DFT results

We ran rev-vdW-DF2//r2SCAN+rVV10 on the reaction AlEt3 → C6H14Al* + H* (by C-H scission; AlEt3 = triethylaluminium) at a full inhibitor layer of (dimethylamino)trimethylsilane (bound by SiMe3(NMe2) → SiC5H14N* + ½ H2; 2.0 per nm²) on pristine W(110) (1.48 nm² cell) (remark: not checked against measurements) and found that its energy change of reaction from isolated reactants to adsorbed products is -0.73 eV.

When tetragonal (P42/nmc) ZrO2 (clamped to the polar phase's (111) plane at -3% biaxial strain, in its own lowest orientation) is calculated with r2SCAN+rVV10 (remark: the tetragonal cell is distorted, and is tetragonal only on average), the cell volume normalized per cation site is 34.89 Å³ and the mean biaxial stress (tension positive) is 1.7 GPa.

When cleavage of the FeS–S bond in gas-phase FeS2 is calculated with ωB97M-V//ωB97X-D3(BJ) (remark: not checked against measurements; a ground state's spin is unsure; spin-contaminated), the dissociation energy at 0 K is 2.94 eV.

When an O atom (bonded to 2 In and 2 Zn at 1.98 to 2.23 Å) in amorphous indium gallium zinc oxide with an atomic ratio of In:Ga:Zn = 4:2:3 (defect-free, quenched sample 2) is calculated with LAK on r2SCAN geometries (remark: such values missed their lab check; a learned potential made the glass), the nuclear quadrupole coupling constant C_Q of ¹⁷O is 3.34 MHz.

We ran scalar-relativistic MP2 on a pair of neutral Tl and Bi atoms in vacuum (lowest electronic state found, relative to the separate atoms) (remark: not checked against measurements; less sure, as one determinant describes the pair poorly) and found that its interaction energy ΔE_int at 0.9 Å is 701.3 eV.

When t-phase (P42/nmc) HfO2 with an uncompensated O-vacancy concentration of 3.12% of O sites (clamped to the polar phase's (111) plane at +2% biaxial strain, in its own lowest orientation, Hf32O62 cell) is calculated with r2SCAN+rVV10 (remark: the tetragonal cell is distorted, and is tetragonal only on average), the Bader charge of Hf (average) is 2.66 e and the Bader charge of O (average) is -1.37 e.

When an oxygen atom occupying a nitrogen lattice site paired with a carbon atom occupying a silicon lattice site (O_N–C_Si) in β-silicon nitride (charge -2, spin 1/2, on the N site with 3 Si at a mean 1.74 Å, about C1 symmetry, nucleus: Si with 4 N at 1.74 to 1.76 Å, 2.92 Å from the atom with the most spin) is calculated with HSE, the net spin within the atom's Voronoi cell is 0.018 electrons, the spin-up minus spin-down s occupation in the atom's PAW sphere is 0.004 electrons, the p-orbital spin population in the atom's PAW sphere is 0.006 electrons and the d-orbital spin population in the atom's PAW sphere is 0.003 electrons.

We ran ωB97M-V//ωB97X-D3(BJ) on F⁺ fragment ion production via e⁻ + SiF2(NiPr2) → SiF(NiPr2) + F⁺ + 2e⁻ in the gas phase (remark: not checked against measurements) and found that its 0 K thermochemical threshold energy is 21.78 eV.

When the reaction Si-CH3 + HF → Si-F + CH4 of one molecule with one Si-CH3 bond in amorphous hydrogenated silicon carbide (a-SiC:H) containing 42 at.% hydrogen (Si40C44H60 model) (at one 1.89 Å bond picked for a low product, with the attacked Si bonded to 4 C, and the leaving C to 3 H and 1 Si at angles of 104°, 109° and 122° to the bond) is calculated with r2SCAN+rVV10 (remark: not checked against measurements; the glass is a bond-switching model), the energy of the pre-reaction complex relative to the gas-phase molecule and the bare glass is -0.45 eV.

We ran HSE06 (partly with r2SCAN force constants) + T-matrix and Boltzmann transport on a bismuth atom occupying a carbon lattice site (Bi_C) in 4H-silicon carbide (P63mc) (4H polytype, hexagonal (h) C site, charge +1, no free-carrier scattering, 1e20 defects/cm³, averaged over directions) (remark: the same calculation in r2SCAN missed its lab check on dopants that give free carriers; the defect's scattering is probably a little low; from a small supercell, whose images affect the defect strongly) and found that its 200 K lattice thermal conductivity is 161 W/m-K, its 400 K lattice thermal conductivity is 105 W/m-K and its 600 K lattice thermal conductivity is 80.0 W/m-K.

When the aqueous cleavage of the Si-Cl bond of Si(OSiH3)3-Cl (a cluster model of SiO2 with leftover Cl) by water (helped by HF) (3 further explicit waters, etchant at 1 mol/L, associative path) is calculated with ωB97M-V/SMD//B3LYP-D4 (remark: this method missed its lab check), the Gibbs free energy barrier at 25 °C (largest rise from the reactants or any preceding minimum) is 54.1 kJ mol⁻¹, the log10 of the per-bond transition state theory rate in s⁻¹ at 25 °C in 1 M etchant is 3.3 and the Eyring log(k_2/M⁻¹ s⁻¹) per bond at 25 °C and infinite dilution is 3.3.

We ran ωB97M-V/SMD//B3LYP-D4 with no outer waters on the aqueous equilibrium [TaO(OH)4(H2O)]⁻ + C2H2O4 ⇌ [Ta(C2O4)(OH)4]⁻ + 2 H2O (ligand, in any protonation state: oxalate) (remark: not checked against measurements, and ωB97M-V/SMD's mean absolute error on binding constants is 8.1 log units) and found that its logarithmic equilibrium constant log K at 25 °C is 18.3 and its ΔG° of reaction at 25 °C is -104.4 kJ mol⁻¹.

We ran r2SCAN ΔSCF on r2SCAN+rVV10 geometries on a C atom (in C2H5; bonded to 2 H and C, and to 2 Ru of the surface) of reacted RuCpEt(CO)2 (split into C7H5O2Ru (on Ru) and C2H5 (on Ru)) on Ru(0001)-p(2×2)-O (θ = 1/4, hcp sites) (coverage 0.99 per nm²) (remark: not checked against measurements; other products may be lower) and found that its core-level C 1s binding-energy shift (relative to C bonded to 2 H, C and Ru in gaseous RuCpEt(CO)2, after adding the adsorbate-free surface's work function) is -0.54 eV, its initial-state part of the C 1s shift (relative to C bonded to 2 H, C and Ru in gaseous RuCpEt(CO)2, after adding the adsorbate-free surface's work function) is 1.88 eV and its final-state (screening) part of the C 1s shift (relative to C bonded to 2 H, C and Ru in gaseous RuCpEt(CO)2, after adding the adsorbate-free surface's work function) is -2.42 eV.

We ran scalar-relativistic r2SCAN on a pair of neutral Ca and Cu atoms in vacuum (lowest electronic state found) and found that its ε_HOMO(R = 0.5 Å) is -4.16 eV, its ε_HOMO(R = 0.6 Å) is -3.04 eV, its ε_HOMO(R = 0.7 Å) is -2.68 eV, its ε_HOMO(R = 0.8 Å) is -2.66 eV, its ε_HOMO(R = 0.9 Å) is -2.71 eV and its ε_HOMO(R = 1 Å) is -2.75 eV.

When an In atom (bonded to 5 O at 2.05 to 2.20 Å) in amorphous indium gallium zinc oxide with an atomic ratio of In:Ga:Zn = 1:1:2 (defect-free, quenched sample 1) is calculated with LAK on r2SCAN geometries (remark: such values missed their lab check, which had only other elements; a learned potential made the glass), the ¹¹⁵In quadrupolar coupling constant C_Q is 100 MHz.

When hydrogen in an interstitial position (H_i) in zircon (ZrSiO4) (charge -1, atom: Zr with 8 O at 2.13 to 2.29 Å, 4.1 Å from the defect) is calculated with HSE06 ΔSCF on r2SCAN geometries (remark: such values missed their lab check, which had only other elements), the ΔBE(Zr 3d) vs. defect-free bulk is -0.56 eV.

When a surface As atom (bonded to 3 Ga, and to Zn of the adsorbate; 0.2 Å below the adsorbate-free surface's top heavy atom) beside reacted ZnEt2 (split into C2H5Zn (on As) and C2H5 (on Ga)) on bare GaAs(110) (coverage 0.74 per nm²) is calculated with r2SCAN+rVV10 (remark: other products may be lower), the distance from As to its nearest bonded Ga neighbour is 2.41 Å, the distance from As to its farthest bonded Ga neighbor is 2.60 Å and the r(As_surf–Zn_ads) is 2.36 Å.

When the aqueous cleavage of the Ge-O bond of GeCl(OH)2-OGeH3 (a cluster model of GeO2) by acid hydrolysis with H3O⁺ (3 further explicit waters, etchant at 1 mol/L, associative path) is calculated with r2SCAN-D4/SMD//B3LYP-D4 (remark: this method missed its lab check), the ΔG_PC relative to isolated reactants (T = 25 °C) is 29.2 kJ mol⁻¹.

We ran RPBE//r2SCAN+rVV10 on the reaction O-H* + AlMe3 → O-AlMe2* + CH4 (first ligand exchange) on hydroxylated monoclinic HfO2(001), with 7.6 bridging OH per nm² (1.06 nm² cell) (remark: not checked against measurements) and found that its adsorption energy prior to reaction (negative values indicate binding) is -0.25 eV, its reaction energy with reactants and products at infinite separation is -1.86 eV, its reaction energy from separated reactants to separated products at the most favorable site found is -2.04 eV, its pre-desorption reaction energy E_rxn (vs. separated reactants) is -1.71 eV and its energy change on desorption of the product molecule (adsorbed → gas) is -0.15 eV.

We ran rev-vdW-DF2 on CH2CH(ads) → C2H2(ads) + H(ads) on hexagonal MoSi2(10-11) (Si termination) (remark: the saddle has no imaginary mode on a rigid slab; the barrier may be too low, as DFT didn't follow the whole path) and found that its TS C···H distance (bond cleavage) is 1.84 Å, its Q_ads^TS (Bader, net) is -1.99 e and its ZPVE correction to the forward barrier height is -0.19 eV.

When the loss of one Cl atom from adsorbed MoOCl4 to the Mo(110) surface, leaving MoOCl3* and Cl*, at a CH3 precoverage of 7.1 per nm² (1.12 nm² cell) is calculated with optB88-vdW//rev-vdW-DF2 (remark: the same calculation in rev-vdW-DF2 missed its lab check on clean surfaces' barriers; the barrier may be too high, as the path starts above the reactants' lowest state; the layer rearranges into a higher form than its reference, and a lower one may exist; the clean surface's value is doubtful), the transition-state energy relative to that on the clean surface, both referenced to the gas phase is 3.88 eV.

When a zirconium atom occupying a boron lattice site (Zr_B) in zincblende boron nitride (charge +1) is calculated with HSE (remark: from a small supercell, whose images affect the defect strongly), the Zr–N distance to the 4 nearest N neighbors is 1.90 Å and the Zr–N stretching force constant for the 4 nearest N neighbors is 30.1 eV/Å².

When gaseous ClO2 (name: chlorine dioxide) is calculated with CCSD(T)//ωB97X-D3(BJ), the adiabatic EA is 2.14 eV.

We ran PBEsol on HSE06 geometries on Zn on In's site in InGaZnO4 (P2/m) (Ga and Zn ordered in rows, charge +1, spin 1, on the In site with 6 O at a mean 2.19 Å, about Cs symmetry, nucleus: In with 6 O at 2.16 to 2.23 Å, 3.86 Å from the atom with the most spin, mean of 2 alike) and found that its ¹¹⁵In nuclear quadrupole coupling constant is 143 MHz and its net spin within the atom's Voronoi cell is -0.001 electrons.